Simulation summary

rhombohedral WBi$_{6}$O$_{12}$ (R$\bar{3}$, #148), (11$\bar{2}$0) surface plane, Bi-terminated, with O and BiO beneath, from the bulk band edges by HSE06 hybrid DFT → electron affinity χ 1.78 eV
monoclinic Zr$_{2}$CaF$_{10}$ (C2/c, #15), F-site vacancy (V$_{F}$) by HSE06 hybrid DFT → charge-state transition level (0/1+) referenced to the VBM 6.95 eV, charge-state transition level (0/1+) under the CBM 1.24 eV, charge-state transition level (1-/0) referenced to the VBM 8.00 eV, charge-state transition level (1-/0) under the CBM 0.19 eV
wurtzite-derived MgGeN$_{2}$, Fe-on-Mg substitution (Fe$_{Mg}$), growth conditions most conducive to defect formation by r²SCAN with HSE06 band edges → defect formation energy ΔH$_{D}$,q (q = +3, E$_{F}$ = E$_{V}$) 0.25 eV, defect formation energy ΔH$_{D}$,q (q = +2, E$_{F}$ = E$_{V}$) -0.30 eV, defect formation energy ΔH$_{D}$,q (q = +1, E$_{F}$ = E$_{V}$) -0.33 eV, defect formation energy ΔH$_{D}$,q (q = 0, E$_{F}$ = E$_{V}$) 1.93 eV, defect formation energy ΔH$_{D}$,q (q = -1, E$_{F}$ = E$_{V}$) 6.38 eV
rhombohedral CdMgO$_{2}$ (R3m, #160), In-on-Cd substitution (In$_{Cd}$), growth conditions most conducive to defect formation by r²SCAN with HSE06 band edges → defect formation energy ΔH$_{D}$,q (q = +1, E$_{F}$ = E$_{V}$) -2.18 eV, defect formation energy ΔH$_{D}$,q (q = 0, E$_{F}$ = E$_{V}$) -0.07 eV